Computed values

compound; system; theory; remark; IR intensity per cell from the dynamic dipole normal to the surface [km/mol]
SiO₂(101) (α-cristobalite, 4.9 single silanols/nm²); "band of the rock of CH3 bonded to Si (the highest in wavenumber of 3 such; 2 modes per cell) at the reacting site after the step O-H* + SiMe3(OEt) → O-SiMe2(OEt)* + CH4, 1.6 nm² per periodic cell"; PBEsol; "not checked against measurements; the product may have lower forms"; 29